Compound	Symmetry	Functional	Result
Mg3Si2As4	C2/c	r2SCAN meta-GGA	electron occupation of the 3p subshell per silicon atom 2.5; electron occupation of the 4s subshell per arsenic atom 1.7; centre of gravity of the occupied As 4s states with respect to the top of the valence band -10.38 eV; electron occupation of the 4p subshell per arsenic atom 4.3; centre of gravity of the occupied As 4p states with respect to the top of the valence band -2.53 eV
Ba2Ga7Ge	P-4m2	r2SCAN meta-GGA	electron occupation of the 5p subshell per barium atom 5.9; mean energy of the filled barium 5p states measured from the Fermi level -13.85 eV; electron occupation of the 4s subshell per gallium atom 1.1; mean energy of the filled gallium 4s states measured from the Fermi level -6.45 eV; electron occupation of the 4p subshell per gallium atom 2.3; mean energy of the filled gallium 4p states measured from the Fermi level -3.36 eV
V9Mn2	C2/m	r2SCAN meta-GGA	electron occupation of the 3d subshell per vanadium atom 4.0; mean energy of the filled vanadium 3d states measured from the Fermi level -1.53 eV; electron occupation of the 3d subshell per manganese atom 6.0; mean energy of the filled manganese 3d states measured from the Fermi level -1.77 eV
CsYSnTe3	P2_1/m	r²SCAN+rVV10	electron occupation of the 5s subshell per tellurium atom 1.8; centre of gravity of the occupied Te 5s states with respect to the top of the valence band -10.66 eV; electron occupation of the 5p subshell per tellurium atom 4.6; centre of gravity of the occupied Te 5p states with respect to the top of the valence band -2.03 eV
Li2UGeSe4	P2/m	r2SCAN meta-GGA	electron occupation of the 4p subshell per selenium atom 4.6; centre of gravity of the occupied Se 4p states with respect to the top of the valence band -2.79 eV
GaSbO4	I41md	r2SCAN meta-GGA	electron occupation of the 5p subshell per antimony atom 1.1; centre of gravity of the occupied Sb 5p states with respect to the top of the valence band -5.10 eV; electron occupation of the 2p subshell per oxygen atom 5.0; centre of gravity of the occupied O 2p states with respect to the top of the valence band -2.91 eV
CsHSO4	P21/c	r2SCAN meta-GGA	electron occupation of the 5p subshell per cesium atom 6.0; centre of gravity of the occupied Cs 5p states with respect to the top of the valence band -5.48 eV; electron occupation of the 1s subshell per hydrogen atom 0.4; centre of gravity of the occupied H 1s states with respect to the top of the valence band -8.17 eV; electron occupation of the 3p subshell per sulfur atom 1.3; centre of gravity of the occupied S 3p states with respect to the top of the valence band -5.89 eV
Ta4NbS8	P6_3/mmc	r2SCAN meta-GGA	electron occupation of the 5d subshell per tantalum atom 4.0; electron occupation of the 4d subshell per niobium atom 4.0; mean energy of the filled niobium 4d states measured from the Fermi level -2.95 eV; electron occupation of the 3p subshell per sulfur atom 4.4; mean energy of the filled sulfur 3p states measured from the Fermi level -4.15 eV
Hf2VAl3	R-3m	r2SCAN meta-GGA	electron occupation of the 5d subshell per hafnium atom 3.0; mean energy of the filled hafnium 5d states measured from the Fermi level -1.62 eV; electron occupation of the 3d subshell per vanadium atom 3.9; mean energy of the filled vanadium 3d states measured from the Fermi level -1.36 eV; electron occupation of the 3p subshell per aluminum atom 2.4; mean energy of the filled aluminum 3p states measured from the Fermi level -3.15 eV
FeRuRh6	P4/mmm	r2SCAN meta-GGA	electron occupation of the 3d subshell per iron atom 6.4; mean energy of the filled iron 3d states measured from the Fermi level -3.67 eV; electron occupation of the 4d subshell per ruthenium atom 7.1; mean energy of the filled ruthenium 4d states measured from the Fermi level -3.17 eV; electron occupation of the 4d subshell per rhodium atom 8.2; mean energy of the filled rhodium 4d states measured from the Fermi level -3.11 eV
Ba12MgIn7	R-3	r2SCAN meta-GGA	electron occupation of the 5p subshell per barium atom 6.0; mean energy of the filled barium 5p states measured from the Fermi level -14.54 eV; electron occupation of the 5s subshell per indium atom 1.6; mean energy of the filled indium 5s states measured from the Fermi level -4.97 eV; electron occupation of the 5p subshell per indium atom 3.1; mean energy of the filled indium 5p states measured from the Fermi level -1.13 eV
La2NiRh	P2_1/m	r2SCAN meta-GGA	electron occupation of the 5d subshell per lanthanum atom 2.2; mean energy of the filled lanthanum 5d states measured from the Fermi level -2.17 eV; electron occupation of the 4f subshell per lanthanum atom 0.2; mean energy of the filled lanthanum 4f states measured from the Fermi level -1.79 eV; electron occupation of the 3d subshell per nickel atom 8.9; mean energy of the filled nickel 3d states measured from the Fermi level -1.69 eV
Ca3Pt5Ga6	Pmmn	r2SCAN meta-GGA	electron occupation of the 5d subshell per platinum atom 9.1; mean energy of the filled platinum 5d states measured from the Fermi level -3.55 eV; electron occupation of the 4s subshell per gallium atom 1.3; mean energy of the filled gallium 4s states measured from the Fermi level -6.75 eV; electron occupation of the 4p subshell per gallium atom 2.3; mean energy of the filled gallium 4p states measured from the Fermi level -3.49 eV
Ti3CrGa2C2	P3m1	r2SCAN meta-GGA	electron occupation of the 3d subshell per titanium atom 2.8; mean energy of the filled titanium 3d states measured from the Fermi level -2.47 eV; electron occupation of the 3d subshell per chromium atom 5.0; mean energy of the filled chromium 3d states measured from the Fermi level -2.53 eV; electron occupation of the 4s subshell per gallium atom 1.2; mean energy of the filled gallium 4s states measured from the Fermi level -6.09 eV
C20H24N2O6S2	P-1	r²SCAN+rVV10	electron occupation of the 2p subshell per carbon atom 2.9; centre of gravity of the occupied C 2p states with respect to the top of the valence band -4.16 eV; electron occupation of the 1s subshell per hydrogen atom 0.7; centre of gravity of the occupied H 1s states with respect to the top of the valence band -4.91 eV; electron occupation of the 2p subshell per oxygen atom 4.7; centre of gravity of the occupied O 2p states with respect to the top of the valence band -3.20 eV
MgPdAg2	P4/mmm	r2SCAN meta-GGA	electron occupation of the 4d subshell per palladium atom 9.6; mean energy of the filled palladium 4d states measured from the Fermi level -2.82 eV; electron occupation of the 4d subshell per silver atom 9.9; mean energy of the filled silver 4d states measured from the Fermi level -5.19 eV